According to r²SCAN with the gap of HSE06, with independent particles, MgPdF6 (P312) has a film's extinction coefficient k at 193 nm of 0.57 and a film's refractive index n at 193 nm of 2.32.
At the HSE06, intrinsic part, bands filled at 300 K level, Ti10Ta5C12 (P31m) shows a spin Hall conductivity in HSE06 of -543 ħ/e S/cm and a spin Hall conductivity in HSE06 with the spin along its own flow of 61 ħ/e S/cm.